Calculated properties

| Formula | System | Theory | Remark | Binding energy E_b of the molybdenum 3d5/2 level with respect to the vacuum level of the surface without adsorbates (calibrated to one measured line) [eV] |
|---|---|---|---|---|
| fluorinated (110)-oriented rutile SnO2 with surface F densities of 4.7 nm⁻² (terminal) and 4.7 nm⁻² (bridging) | Mo atom (in Cl2MoO2; bonded to 2 O and 2 Cl, and to 2 F of the surface) of reacted MoO2Cl2 (turned into Cl2FMoO2 (with F from the slab, on F and Sn)), surface concentration Γ = 0.78 nm⁻² | PBEsol ΔSCF on r²SCAN+rVV10 geometries | its lab check passed, but had no case like this; its calibration, in a metal, may not carry over; other products may be lower; functionals disagree widely; less sure for a transition metal in a compound | 238.85 |